Simulation summary

| Crystal | Space group | Case | Theory | Remark | ΔE_f [eV] |
|---|---|---|---|---|---|
| Ba4AgZn3 | Pmm2 | neutral Ag monovacancy (V_Ag), supercell size: 32 atoms, reference: pure elements | WC | doubtful: it includes the strain energy of another functional's geometry | 1.52 |
| LaAgZn2 | Fm-3m | neutral Zn monovacancy (V_Zn), supercell size: 32 atoms, reference: pure elements | r²SCAN+rVV10+SOC | doubtful | 0.60 |